An O atom (in CO; bonded to C) of reacted CO (turned into C2H3O (with CH3 from the slab, on Si)) on a-SiO2 with 2.1 OSiMe3/nm² and 2.1 OH/nm² (surface coverage 0.69 nm⁻²) was studied in r2SCAN ΔSCF on r2SCAN+rVV10 geometries (remark: its lab check passed, but had no case like this; one small patch, and a learned potential made the glass; the surface is metastable, as it has a lower form; other products may be lower), where its O 1s core ionization energy (relative to the vacuum level of the surface with no adsorbate, calibrated using one experimental peak) equals 536.55 eV, its E_B(O 1s) − E_B(substrate O 1s) equals -1.04 eV, its initial-state term of ΔE_B(O 1s) relative to the substrate line equals -0.85 eV and its core-hole screening contribution to the O 1s BE shift relative to the substrate signal equals -0.19 eV.
Within r2SCAN ΔSCF on r2SCAN+rVV10 geometries, an O atom (bonded to H and C; donating an H bond to O) of intact adsorbed acetic acid on hydroxylated m-HfO2(-111) with 2.3 terminal OH, 2.3 bridging OH and 2.3 H2O per nm² (surface coverage 0.76 nm⁻²) (remark: its lab check passed, but had no case like this; at best metastable, as a reacted form is lower) is found to have an O 1s core ionization energy (relative to the vacuum level of the surface with no adsorbate, calibrated using one experimental peak) of 538.08 eV, an E_B(O 1s) − E_B(substrate O 1s) of 3.34 eV, an initial-state term of ΔE_B(O 1s) relative to the substrate line of 1.98 eV and a core-hole screening contribution to the O 1s BE shift relative to the substrate signal of 1.36 eV.
Within HSE06 ΔSCF on r2SCAN+rVV10 geometries, a surface O atom (bonded to H and 2 Al, and to Al of the adsorbate; level with the adsorbate-free surface's top heavy atom) beside the adsorbed product of the step O-AlMe(OiPr)* + H2O → O-Al(OH)(OiPr)* + CH4 (earlier: AlMe2(OiPr) monomer binds at O-H and loses Me as CH4) on hydroxylated α-Al2O3(0001), with 15.3 bridging OH per nm² (coverage 0.73 per nm²) (remark: its lab check passed, but had no case like this; the product may have lower forms) is found to have an O 1s core ionization energy (relative to the vacuum level of the surface with no adsorbate, calibrated using one experimental peak) of 536.16 eV and an E_B(O 1s) − E_B(substrate O 1s) of 2.00 eV.
Within HSE06 ΔSCF on r2SCAN+rVV10 geometries, a surface O atom (bonded to H and Zr, and to Hf of the adsorbate; 0.9 Å above the adsorbate-free surface's top heavy atom) beside intact adsorbed HfBr4 on hydroxylated monoclinic ZrO2(-111), with 4.5 bridging OH per nm² (coverage 0.75 per nm²) (remark: its lab check passed, but had no case like this; a bond of the surface opens) is found to have an O 1s core ionization energy (relative to the vacuum level of the surface with no adsorbate, calibrated using one experimental peak) of 536.51 eV and an E_B(O 1s) − E_B(substrate O 1s) of 1.88 eV.